Simulation summary

When tetragonal Zr4FeNi (P4/mmm) is calculated with PBEsol, the near-Fermi-level density of states (DOS, window half-width ≈ 0.2 eV) is 1.112 states/eV per atom, the spin polarisation near the Fermi level is -0.87 %, the shear modulus (VRH average) is 41.53 GPa, the modulus of elasticity (Hill average) is 112.3 GPa, the stiffness matrix element C11 is 202.1 GPa and the stiffness matrix element C12 is 81.09 GPa. When TaNb2Mn3 (P4/mmm) is calculated with r²SCAN+SOC, the near-Fermi-level density of states (DOS, window half-width ≈ 0.2 eV) is 0.293 states/eV per atom. When tetragonal MgPt (P4/mmm) is calculated with HSEsol, the near-Fermi-level density of states (DOS, window half-width ≈ 0.2 eV) is 0.172 states/eV per atom. When trigonal Si5C (P3m1) ((0001) plane strained biaxially by -0.8%) is calculated with optPBE-vdW, the near-Fermi-level density of states (DOS, window half-width ≈ 0.2 eV) is 0.080 states/eV per atom, the elastic strain energy is 1.535 meV atom⁻¹ and the mean in-plane stress (negative in compression) is -1.688 GPa. When tetragonal La4Ni2Zn2BC (I4/mmm) is calculated with r2SCAN, the near-Fermi-level density of states (DOS, window half-width ≈ 0.2 eV) is 0.716 states/eV per atom. We ran AM05 on orthorhombic Ag3Al5 (Amm2) and found that its near-Fermi-level density of states (DOS, window half-width ≈ 0.2 eV) is 0.334 states/eV per atom. We ran HSE06 on orthorhombic Nb6Cu3Ag (Amm2) ((010) plane strained biaxially by -0.75%) and found that its near-Fermi-level density of states (DOS, window half-width ≈ 0.2 eV) is 0.446 states/eV per atom, its elastic strain energy is 1.697 meV atom⁻¹ and its mean in-plane stress (negative in compression) is -2.380 GPa. When rhombohedral nickel(II) telluride (R3m) is calculated with PBEsol, the near-Fermi-level density of states (DOS, window half-width ≈ 0.2 eV) is 0.567 states/eV per atom.